Task: estimate the TASK on r2SCAN geometries result for 3C-SiC (F-43m) with V on 3.12% of the Si sites (1.5×10²¹ cm⁻³) (periodic array of neutral dopants, at the undoped r2SCAN lattice, site symmetry -42m, no spin-orbit coupling) (remark: not checked against measurements; another form is close in energy, and other methods may prefer it).
Answer: first moment of the minority-spin V d-derived conduction-band level, measured from the VBM 3.68 eV, bottom of the minority-spin vanadium d level in the conduction band above the valence band edge 2.73 eV, upper band edge of the V d level (minority spin) in the CB above the VB edge 5.02 eV, occupancy of the minority-spin V d resonance in the conduction band 0.0 % and V character of the minority-spin V d resonance in the conduction band 59 %

Q: What does r2SCAN+rVV10 give for a non-defective Ga-O bond near the SiO$_{2}$-on-GaN interface (polar faces) (0.0 Å into the GaN from interface 1, the Ga face, (0001), of GaN against SiO2, total charge 0, reaction: among the atoms of Ga-O + HF, a step that breaks Ga-O, Ga-F and O-H and forms Ga-F, Ga-O and O-H) (remark: one path at one site in one model; may include a change elsewhere in the stack; not checked against measurements)?
A: The energy of reaction (final minus initial state) is -0.65 eV.

Q: What does LDA on r2SCAN+rVV10 geometries give for a free-standing (110) film of 6 cation layers cut from rutile (P42/mnm) TiO2 (2×1 cell, bare, doped with 2 Sm for Ti and 1 O vacancy per 38 Å² cell, dopants in the outermost cation layer) (remark: the same calculation in r2SCAN+rVV10 missed its lab check; includes a lasting rearrangement of the host)?
A: The E$_{seg}$ relative to the middle of the film (negative means favorable) is -0.540 eV per Sm.

Q: What does rev-vdW-DF2 give for Rh_3 cluster on the hydroxylated ($\bar{1}$11) surface of monoclinic HfO$_{2}$ with 2.3 nm⁻² terminal OH and 2.3 nm⁻² bridging OH (unreacted with the surface) (remark: the same calculation in r2SCAN+rVV10 missed its lab check; rests on an intact structure that is metastable against reacting with the surface)?
A: The E$_{upright}$/heaped − E$_{flat}$ is -0.01 eV.

Task: estimate the HSE06 result for a titanium atom occupying a hafnium lattice site in hafnon (HfSiO$_{4}$) (charge +1, spin 1/2, about C1 symmetry, nucleus: Si with 4 O at 1.61 to 1.67 Å, 1.67 Å from the atom with the most spin) (remark: the isotropic part lacks core polarization).
Answer: ²⁹Si principal hyperfine coupling constant (smallest in magnitude) 22.7 MHz, ²⁹Si hyperfine parameter A$_{2}$ (principal values ordered by magnitude) 24.7 MHz and largest-magnitude principal value of the ²⁹Si hyperfine tensor 25.6 MHz

Q: What does HSE06 give for a substitutional fluorine impurity (F_O) in an amorphous oxide of In and Zn in the atomic ratio 2:1 (where the host O had one 1.90 Å bond to Zn and two bonds to In of 2.05 and 2.08 Å) (remark: a learned potential made the glass; not checked against measurements; one site in one model; includes a lasting rearrangement of the glass)?
A: The Fermi level, counted upwards from the conduction band minimum, at which the ion takes two electrons and parts into a neutral O vacancy and a distant ion (charge +1) is 0.69 eV.

Q: What does DD-PBE0 on HSE06 geometries give for a boron atom occupying a carbon lattice site next to a nitrogen atom occupying a carbon lattice site in 3C-SiC (F$\bar{4}$3m, No. 216) (3C polytype, charge +1, spin 1/2, about Cs symmetry, nucleus: Si with 4 C at 1.88 to 1.90 Å, 4.76 Å from the atom with the most spin, mean of 2 alike)?
A: The atomic spin population (Voronoi partitioning) is 0.012 electrons.

Q: What does r2SCAN with half a core hole give for an O atom (neighbours Zn at 1.96 Å (which has 4 O), Zn at 2.00 Å (5 O), In at 2.10 Å (5 O), In at 2.47 Å (6 O)) in amorphous In-Zn-O with In:Zn = 1:3 (defect-free, melt-quenched sample 7, broadened by 1 eV, energy scale aligned to the experimental peak of ZnO) (remark: such values missed their lab check; a learned potential made the glass)?
A: The X-ray absorption onset E$_{onset}$ at the O K edge (0.25 Mb criterion) is 531.66 eV, the intensity-weighted mean energy of the O K-edge absorption (528–548 eV) is 538.35 eV, the photon energy of the 1st of 3 absorption maxima at the oxygen K edge is 533.9 eV, the O K-edge XAS peak position (peak 2 of 3) is 536.9 eV and the O K-edge XAS peak energy E$_{peak}$ (3rd of 3) is 543.4 eV.

Q: What does r²SCAN give for a Ga atom (bonded to 5 O; 2.72 Å from the defect) at interstitial H (charge -1; as a hydroxyl; nearest metals Ga at 2.2 Å, Ga at 2.7 Å, Ga at 2.7 Å, Ga at 2.8 Å and In at 3.0 Å) in amorphous In-Ga-Zn-O (In:Ga:Zn = 1:4:1) (remark: not checked against measurements; a learned potential made the glass; metals trap two of the electrons, and in HSE06 such forms are almost never as stable as charge +1; includes a lasting rearrangement of the glass; without the cell's charged background, about 0.2 eV higher per unit of positive charge; with the core hole its sign may differ)?
A: The initial-state Ga 1s core-level shift (CLS) from the mean Ga binding energy in the defect-free film is -0.04 eV and the initial-state chemical shift of the Ga 1s XPS binding energy from the same atom's defect-free value is 0.09 eV.

Task: estimate the optB88-vdW on rev-vdW-DF2 geometries result for an ordered monolayer of the thiol C12H10S (R-SH → RS* + H*, R = biphenyl-4-yl, H* on a surface anion) on adsorbate-free AlN(10$\bar{1}$0) (remark: not checked against measurements; a small difference, which magnifies errors).
Answer: ΔE per added molecule (2.59 → 3.24 molecules/nm², ΔE < 0 favorable) -4.3 eV and ΔE per added molecule (3.24 → 4.32 molecules/nm², ΔE < 0 favorable) -3.5 eV

Task: estimate the RPBE//rev-vdW-DF2 result for the reaction CH3F* → CH3* + F* on Mo/Si-terminated tetragonal MoSi2(110) (remark: not checked against measurements).
Answer: energy change of the surface reaction, each species adsorbed on its own -1.16 eV

Task: estimate the r2SCAN+rVV10 result for the band of the twist of SiH2 bonded to Cl and O (one mode per cell) at the reacting site after the step O-SiMe3* + SiH2Cl2 → O-SiH2Cl* + SiMe3Cl (earlier: SiMe3(NMe2) binds at O-H and loses NMe2 as HNMe2) on α-cristobalite SiO$_{2}$(101) surface with 4.9 single silanol groups per nm² (1.6 nm² supercell) (remark: such values missed their lab check in r2SCAN+rVV10; the product may have lower forms).
Answer: harmonic vibrational frequency 743 cm-1 and harmonic frequency with H replaced by D 552 cm-1